Simulation summary

When Mo(CO)6 adsorbed on OH-terminated a-MoO3 (4.1 OH/nm²) as a model for molybdenum native oxide (lateral cell area 1.46 nm², under 10 Pa of gas) is calculated with transition-state theory on optB88-vdW//r2SCAN+rVV10 (remark: not checked against measurements; one patch of a glass that a learned potential made), the lg θ_eq for molecular adsorption at 250 °C, with no reactions considered is -5.6.
We ran r2SCAN+rVV10 on the reaction Al-O + H2O → Al-OH + H-O of one molecule with one Al-O bond in Zr2Al2O7 in non-crystalline form (for cleavage of an individual 1.81 Å Al–O bond chosen for a low-lying transition state, target Al bearing 5 O, departing O shared by 1 Al and 2 Zr at 101° and 125° to that bond) (remark: barely checked against measurements; a learned potential made the glass; other bonds change too; probably about 0.2 eV too low, to judge by coupled cluster on molecules; the search is unsure in glasses with a metal; the attacked bond doesn't fully break) and found that its ΔE‡ (relative to the separated gas molecule and glass) is 0.17 eV and its energy barrier relative to the most stable pre-reaction complex at the bond is 0.18 eV.
We ran HSE06 + Boltzmann transport with a constant mean free path on Rb4Au7Sn2 in R-3m (r2SCAN structure) (remark: the same calculation in r2SCAN missed its lab check) and found that its normal Hall coefficient at 295 K (low field along a, negative for n-type conduction) is -6.51 ×10⁻¹⁰ m³/C, its initial slope dρ_H/dB of the ordinary Hall resistivity at 295 K for B ∥ c (negative if electron-like) is -35.4 ×10⁻¹⁰ m³/C and its orientation-averaged normal Hall coefficient at 295 K (low field, negative for n-type conduction) is -16.1 ×10⁻¹⁰ m³/C.
When the third transition state in the aqueous cleavage of the Si-N bond of Si(NHSiH3)2(NH2)-NH2 (a cluster model of silicon nitride) by F⁻ (3 further explicit waters, etchant at 1 mol/L, associative path; at this point: Si-N breaks) is calculated with B3LYP-D4/C-PCM, the d(Si–N) for the bond to the leaving group is 2.657 angstrom and the modulus of the imaginary frequency ω_i is 120 cm^-1.
We ran LAK on r2SCAN geometries on an O atom (bonded to 3 In and 1 Ga; 2.93 Å from the defect) at an O vacancy (charge 0; the missing O was bonded to 2 In and 2 Ga; nearest metals Ga at 1.8 Å, In at 1.9 Å, Ga at 2.2 Å, In at 2.7 Å and Ga at 3.3 Å) in amorphous In-Ga mixed oxide with a molar In-to-Ga ratio of 3:1 (remark: such values missed their lab check; a learned potential made the glass; it may ionize in a larger cell; the sign means little, as η is near 1) and found that its ¹⁷O QCC (C_Q) is -3.87 MHz.
We ran optB88-vdW//rev-vdW-DF2 on AlCl4 adsorbed on Al/Rh-terminated RhAl(110) (remark: the same calculation in rev-vdW-DF2 missed its lab check; some starts fell apart, so it may be short-lived) and found that its energy of formation from Al(s), HCl(g) and H2(g) is -6.19 eV.
When gaseous Sn(tBu) (name: (tert-butyl)tin) is calculated with ωB97M-V//ωB97X-D3(BJ), the Sn 5p contribution to the hole orbital after ionisation without geometry relaxation is 96 % and the r_rms of the orbital vacated on vertical ionisation is 1.9 angstrom.
We ran RPBE + defect scattering theory on a W dopant on an Al site in Al3Zr in I4/mmm, tetragonal (Wyckoff position 4e (Al), D0_23 phase) (remark: not checked against measurements) and found that its orientationally averaged specific residual resistivity (dilute limit) is 48.1 μΩ cm per at.%.